Calculated properties

With r²SCAN+rVV10, we obtain for a surface Ni atom (bonded to H, 6 Al and 3 Ni, and to Se of the adsorbate; 0.1 Å below the adsorbate-free surface's top heavy atom; one of 2 alike) beside reacted H2Se (split into Se (on Al and Ni) and 2 × H (on Ni)) on bare NiAl(110) (coverage 1.08 per nm²) (remark: other products may be lower) a Ni–H bond length of 1.66 Å, a minimum Ni–Al bond length of 2.36 Å, a d_max(Ni–Al) of 2.64 Å, a smallest bond length d(Ni–Ni) of 2.60 Å, a longest Ni–Ni bond length of 2.83 Å and a r(Ni_surf–Se_ads) of 2.41 Å.